Simulation summary

Within r2SCAN+rVV10 with HSE06 band edges, Fd-3m Ge(110) on I-4 BAsO4(100) is found to have a valence offset (film less substrate) of 6.27 eV and a conduction offset (film less substrate) of 0.19 eV.
a NbRuSb(110) [F4̄3m]/Ba₂SnO₄(001) [I4/mmm] heterostructure was studied in r2SCAN+rVV10 with HSE06 band edges, where its valence offset (film less substrate) equals 3.32 eV and its conduction offset (film less substrate) equals -0.11 eV.